{"compound": "Ag at the Σ5 (210)[001] symmetric tilt grain boundary in fcc Rh", "system": "substituting on the most compressed Rh site, one solute atom per 0.81 nm²", "method": "r2SCAN", "remark": "this method missed its lab check", "segregation energy from a substitutional site in bulk Rh (negative if bound) [eV]": -0.06}
{"compound": "Cl segregant at the N-terminated Rh(111)/WC-type TaN(0001) coincidence interface", "system": "substituting on the most compressed Rh site, one solute atom per 1.00 nm², matched at 16:13 surface cells, rotated by 13.9°, TaN strained by 1.5% and 1.5%", "method": "r2SCAN", "remark": "not checked against measurements; an idealized interface, with no sites tried inside the TaN", "segregation energy from a substitutional site in bulk Rh (negative if bound) [eV]": -0.43}
{"compound": "W at the Rh/TiN coincidence phase boundary with (111) planes facing each other and N-terminated TiN", "system": "one solute atom per 1.00 nm², matched at 16:13 surface cells, rotated by 13.9°, TiN strained by -0.4% and -0.4%", "method": "RPBE", "remark": "not checked against measurements; an idealized interface, with no sites tried inside the TiN", "segregation energy from a substitutional site in bulk Rh (negative if bound) (most stable site) [eV]": -0.28}